{"compound": "Cu-Be compound Cu₄Be", "space_group": "I4/mmm, no. 139", "system": "(105) face, slab: large", "method": "BEEF-vdW, on RPBE's structures", "adsorption energy ΔE_Cl calculated with the BEEF-vdW functional [eV]": -1.25, "BEEF-vdW adsorption energy of OH [eV]": -1.13, "BEEF-vdW adsorption energy of Cl relative to that of OH [eV]": -0.12}
{"compound": "AgMg₈Cd₇Te₁₆ (silver magnesium cadmium telluride)", "space_group": "P4̄, no. 81", "system": "(100) face, slab: large", "method": "BEEF-vdW, on RPBE's structures", "adsorption energy ΔE_Cl calculated with the BEEF-vdW functional [eV]": -0.82}